First-principles data

formula, space group, method, result
Cl7TeTl3, Cm, r2SCAN with spin–orbit coupling, valence-band spin-splitting energy 0.00 meV; spin-orbit-induced spin splitting in the conduction band 0.00 meV
ordered Hf0.5Zr0.5Se3, Pm, r2SCAN with spin–orbit coupling, valence-band spin-splitting energy 0.00 meV; valence-band spin-splitting constant 0.06 eV Å; spin-orbit-induced spin splitting in the conduction band 3 meV
BaF6KTl, P-31c, r2SCAN with spin–orbit coupling, valence-band spin-splitting energy 0.00 meV; valence-band spin-splitting constant 0.00 eV Å; spin-orbit-induced spin splitting in the conduction band 0.00 meV; CB spin-splitting coefficient α 0.00 eV Å
Cs3Cu2P2Rb, Pm, r2SCAN with spin–orbit coupling, valence-band spin-splitting energy 0.00 meV; spin-orbit-induced spin splitting in the conduction band 0.00 meV
Ce(AsO4)F, Pnma, r2SCAN with spin–orbit coupling, valence-band spin-splitting energy 0.00 meV; valence-band spin-splitting constant 0.00 eV Å; spin-orbit-induced spin splitting in the conduction band 0.00 meV; CB spin-splitting coefficient α 0.00 eV Å
C14H12N2S4, P21/c, r2SCAN with spin–orbit coupling, valence-band spin-splitting energy 0.00 meV; valence-band spin-splitting constant 0.00 eV Å; spin-orbit-induced spin splitting in the conduction band 0.00 meV; CB spin-splitting coefficient α 0.00 eV Å
C8H16Cl3N4S2Sb, P-1, r2SCAN with spin–orbit coupling, valence-band spin-splitting energy 0.00 meV; valence-band spin-splitting constant 0.00 eV Å; spin-orbit-induced spin splitting in the conduction band 0.00 meV; CB spin-splitting coefficient α 0.00 eV Å
Al2Br8Ca, C2/m, r2SCAN with spin–orbit coupling, valence-band spin-splitting energy 0.00 meV; valence-band spin-splitting constant 0.00 eV Å; spin-orbit-induced spin splitting in the conduction band 0.00 meV; CB spin-splitting coefficient α 0.00 eV Å
Sr4As3, Pbam, r2SCAN with spin–orbit coupling, valence-band spin-splitting energy 0.00 meV; valence-band spin-splitting constant 0.00 eV Å; spin-orbit-induced spin splitting in the conduction band 0.00 meV; CB spin-splitting coefficient α 0.00 eV Å
CH3NH3C4H5O6, P1, r2SCAN with spin–orbit coupling, valence-band spin-splitting energy 0.00 meV; spin-orbit-induced spin splitting in the conduction band 0.00 meV
Ga2SbTe4, P4/nnc, r2SCAN with spin–orbit coupling, valence-band spin-splitting energy 0.00 meV; valence-band spin-splitting constant 0.00 eV Å; spin-orbit-induced spin splitting in the conduction band 0.00 meV; CB spin-splitting coefficient α 0.00 eV Å
CdCsF4Rb, I4mm, r2SCAN with spin–orbit coupling, valence-band spin-splitting energy 0.00 meV; spin-orbit-induced spin splitting in the conduction band 0.00 meV
Br7KSn2Tl2, Imm2, r2SCAN with spin–orbit coupling, valence-band spin-splitting energy 28 meV; spin-orbit-induced spin splitting in the conduction band 110 meV
BaCa2O5Pt, Immm, r2SCAN with spin–orbit coupling, valence-band spin-splitting energy 0.00 meV; valence-band spin-splitting constant 0.00 eV Å; spin-orbit-induced spin splitting in the conduction band 0.00 meV; CB spin-splitting coefficient α 0.00 eV Å
ClPbSe, C2/m, r2SCAN with spin–orbit coupling, valence-band spin-splitting energy 0.00 meV; valence-band spin-splitting constant 0.00 eV Å; spin-orbit-induced spin splitting in the conduction band 0.00 meV; CB spin-splitting coefficient α 0.00 eV Å
CuMo2O8Sb, C2/c, r2SCAN with spin–orbit coupling, valence-band spin-splitting energy 0.00 meV; valence-band spin-splitting constant 0.00 eV Å; spin-orbit-induced spin splitting in the conduction band 0.00 meV; CB spin-splitting coefficient α 0.00 eV Å
Ca2NbO6Rh, P21/c, r2SCAN with spin–orbit coupling, valence-band spin-splitting energy 0.00 meV; valence-band spin-splitting constant 0.00 eV Å; spin-orbit-induced spin splitting in the conduction band 0.00 meV; CB spin-splitting coefficient α 0.00 eV Å
CuK4NaO2S, P4/mmm, r2SCAN with spin–orbit coupling, valence-band spin-splitting energy 0.00 meV; valence-band spin-splitting constant 0.00 eV Å; spin-orbit-induced spin splitting in the conduction band 0.00 meV; CB spin-splitting coefficient α 0.00 eV Å
ClIN2Sr4, R-3m, r2SCAN with spin–orbit coupling, valence-band spin-splitting energy 0.00 meV; valence-band spin-splitting constant 0.00 eV Å; spin-orbit-induced spin splitting in the conduction band 0.00 meV; CB spin-splitting coefficient α 0.00 eV Å
Li2Ga3SbO8, R-3m, r2SCAN with spin–orbit coupling, valence-band spin-splitting energy 0.00 meV; valence-band spin-splitting constant 0.00 eV Å; spin-orbit-induced spin splitting in the conduction band 0.00 meV; CB spin-splitting coefficient α 0.00 eV Å
Ag2S, P4/nmm, r2SCAN with spin–orbit coupling, valence-band spin-splitting energy 0.00 meV; valence-band spin-splitting constant 0.00 eV Å; spin-orbit-induced spin splitting in the conduction band 0.00 meV; CB spin-splitting coefficient α 0.00 eV Å
Na2InAlTe4, I-4, r2SCAN with spin–orbit coupling, valence-band spin-splitting energy 12 meV; valence-band spin-splitting constant 0.24 eV Å; spin-orbit-induced spin splitting in the conduction band 0.00 meV; CB spin-splitting coefficient α 0.10 eV Å
C15H13Br2ClN2O3, P-1, r2SCAN with spin–orbit coupling, valence-band spin-splitting energy 0.00 meV; valence-band spin-splitting constant 0.00 eV Å; spin-orbit-induced spin splitting in the conduction band 0.00 meV; CB spin-splitting coefficient α 0.00 eV Å
AgAs2AuCs4, C2/m, r2SCAN with spin–orbit coupling, valence-band spin-splitting energy 0.00 meV; valence-band spin-splitting constant 0.00 eV Å; spin-orbit-induced spin splitting in the conduction band 0.00 meV; CB spin-splitting coefficient α 0.00 eV Å
NaZnF3, Pnma, r2SCAN with spin–orbit coupling, valence-band spin-splitting energy 0.00 meV; valence-band spin-splitting constant 0.00 eV Å; spin-orbit-induced spin splitting in the conduction band 0.00 meV; CB spin-splitting coefficient α 0.00 eV Å
AcCFN2, Cmcm, r2SCAN with spin–orbit coupling, valence-band spin-splitting energy 0.00 meV; valence-band spin-splitting constant 0.00 eV Å; spin-orbit-induced spin splitting in the conduction band 0.00 meV; CB spin-splitting coefficient α 0.00 eV Å
C16H16Cl2O2Sn, Cc, r2SCAN with spin–orbit coupling, valence-band spin-splitting energy 3 meV; spin-orbit-induced spin splitting in the conduction band 1 meV
AuCl4Li, C2/c, r2SCAN with spin–orbit coupling, valence-band spin-splitting energy 0.00 meV; valence-band spin-splitting constant 0.00 eV Å; spin-orbit-induced spin splitting in the conduction band 0.00 meV; CB spin-splitting coefficient α 0.00 eV Å
C22H30FeO4, P-1, r2SCAN with spin–orbit coupling, valence-band spin-splitting energy 0.00 meV; valence-band spin-splitting constant 0.00 eV Å; spin-orbit-induced spin splitting in the conduction band 0.00 meV; CB spin-splitting coefficient α 0.00 eV Å
GeLaRbSe4, P21, r2SCAN with spin–orbit coupling, valence-band spin-splitting energy 14 meV; valence-band spin-splitting constant 0.19 eV Å; spin-orbit-induced spin splitting in the conduction band 0.00 meV
AgRaS3Y, C2/m, r2SCAN with spin–orbit coupling, valence-band spin-splitting energy 0.00 meV; valence-band spin-splitting constant 0.00 eV Å; spin-orbit-induced spin splitting in the conduction band 0.00 meV; CB spin-splitting coefficient α 0.00 eV Å
GeHg2O4, Fddd, r2SCAN with spin–orbit coupling, valence-band spin-splitting energy 0.00 meV; valence-band spin-splitting constant 0.00 eV Å; spin-orbit-induced spin splitting in the conduction band 0.00 meV; CB spin-splitting coefficient α 0.00 eV Å